Formula; Case; Theory; Remark; Result
CHCHCHC adsorbed on Ir(111); -; rev-vdW-DF2; this method missed its lab check; energy of formation from CH4(g) and H2(g) 3.54 eV
N on O's site in amorphous In-Ga oxide (In:Ga = 1:2); at an O site originally bonded to Ga at 1.85 Å, In at 2.12 Å, In at 2.19 Å, Ga at 2.21 Å, Fermi level at the conduction band minimum, against ½N2 and ½O2; HISS; "a learned potential made the glass; not checked against measurements, and a related check on crystals missed; a single hole may be bound too weakly; one site in one model; a lower form of another sort isn't counted"; energy of formation for charge state 0 6.00 eV
adsorbed cyclo-C(CHCH3)CHCHCHCHCH on the (110) surface of molybdenum; -; rev-vdW-DF2; this method missed its lab check; energy of formation from CH4(g) and H2(g) 4.85 eV
Ir(CH2CHCH2)(CH2CHCH) adsorbed at the (011) face of IrSi with Si termination (axis convention b < a < c); -; RPBE//rev-vdW-DF2; the same calculation in rev-vdW-DF2 missed its lab check; formation energy relative to Ir(s), CH4(g) and H2(g) 7.08 eV
Cl on O's site in amorphous In-Ga oxide (In:Ga = 1:1); at an O site originally bonded to Ga at 1.85 Å, Ga at 1.88 Å, Ga at 2.04 Å, Fermi level at the conduction band minimum, against ½Cl2 and ½O2; HSE06 hybrid DFT; "a learned potential made the glass; not checked against measurements; one site in one model; the ion has left its site, so it's more like an interstitial near a neutral vacancy; includes a lasting rearrangement of the glass"; energy of formation for charge state -1 4.00 eV
low-density amorphous InGaZnO4 (mass density 4.75 g/cm³) containing an O_i defect; peroxo site, q = 0 geometry: d(O–Zn) = 1.92 Å, d(O–In) = 2.20 Å, d(O′–In) = 2.14 and 2.31 Å, EF = EC, vs. ½O2; HISS; "a learned potential made the glass; not checked against measurements, and a related check on crystals missed; one site in one model; includes a lasting rearrangement of the glass"; energy of formation for charge state 0 0.63 eV
SiH3 on the Mo/Si-terminated (110) surface of tetragonal MoSi2; -; rev-vdW-DF2; this method missed its lab check; energy of formation from SiH4(g) and H2(g) -1.02 eV
Sc(N(CH3)2)2 adsorbed on Al/Sc-terminated Al3Sc(111); -; optB88-vdW//rev-vdW-DF2; the same calculation in rev-vdW-DF2 missed its lab check; formation energy taking Sc(s), CH4(g), NH3(g) and H2(g) as the reference states 0.88 eV
NbH2 adsorbed on Si-terminated NbSi2(10-12); -; rev-vdW-DF2; "this method missed its lab check; the surface itself rearranges"; ΔEf vs. Nb(s) and H2(g) -0.56 eV
cyclo-CH(SiI2)CHCHCHCH adsorption structure on NiSi(111) with Ni/Si surface termination; -; optB88-vdW//rev-vdW-DF2; the same calculation in rev-vdW-DF2 missed its lab check; ΔE_form (ref. HI(g), SiH4(g), CH4(g), H2(g)) 1.80 eV
Ti(CH3)2Cp adsorbed on Si/Ti-terminated C54-TiSi2(131) (axes a < b < c); -; optB88-vdW//rev-vdW-DF2; the same calculation in rev-vdW-DF2 missed its lab check; formation energy relative to Ti(s), CH4(g) and H2(g) 3.44 eV
adsorbed cyclo-CH2CH2CH2CH2CH on the (111) surface of copper; -; rev-vdW-DF2; this method missed its lab check; energy of formation from CH4(g) and H2(g) 4.17 eV
Hf/N-terminated HfN(100) with adsorbed HfHCl; -; rev-vdW-DF2; this method missed its lab check; ΔEf vs. Hf(s) and HCl(g) -2.17 eV
F occupying the oxygen site in amorphous 1:4:1 In-Ga-Zn oxide; O site originally coordinated by two Ga (1.87, 2.10 Å) and one In (2.18 Å), Fermi level at the CBM, referenced to ½F2 and ½O2; HSE06 hybrid DFT; "a learned potential made the glass; not checked against measurements; one site in one model"; "energy of formation for charge state +1 -1.40 eV; energy of formation for charge state -1 0.45 eV"
TaHF4 adsorbate on Al3Ta(110), Al-terminated; -; optB88-vdW//rev-vdW-DF2; the same calculation in rev-vdW-DF2 missed its lab check; formation energy relative to Ta(s), HF(g) and H2(g) -6.65 eV
CCH2CHC on CN/Ru(0001) at a precoverage of 2.0 CN/nm²; supercell area of 1.02 nm²; optB88-vdW//rev-vdW-DF2; the same calculation in rev-vdW-DF2 missed its lab check on clean surfaces; "energy of formation from CH4(g) and H2(g) 3.36 eV; coverage-induced change in adsorption energy from the clean surface (positive if weaker) 0.04 eV"